{"formula": "amorphous SiO2 with 4.1 OH per nm²", "case": "reaction [C2H3O2]* + Mo(PhEt)2 → [C2H3O2]Mo(PhEt)* + PhEt (Mo(PhEt)2 = bis(ethylbenzene)molybdenum) at a full inhibitor layer of acetic acid (bound by AcOH + OH* → C2H3O2* + H2O; 3.4 per nm²), 1.45 nm² cell", "xc": "optB88-vdW//r2SCAN+rVV10", "remark": "not checked against measurements; one patch of a glass that a learned potential made; the slab has a lower form", "energy change of reaction from isolated reactants to adsorbed products [eV]": -0.01}
{"formula": "the reaction Mo((CH3)3CN)(N(CH3)2)2* → Mo(N(CH3)2)2* + (CH3)3CN* on Mo(321)", "xc": "rev-vdW-DF2", "remark": "this method puts whole depositions too far uphill", "reaction energy with each species adsorbed separately [eV]": -0.81}
{"formula": "elementary step Me-amd_ads + HCOOH_ads → HMe-amd_ads + HCOO_ads on the (0001) facet of Ru", "case": "HMe-amd: N,N'-dimethylacetamidine, Me-amd: N,N'-dimethylacetamidinate", "xc": "r2SCAN+rVV10//rev-vdW-DF2", "remark": "not checked against measurements", "reaction energy with each species adsorbed separately [eV]": -0.82}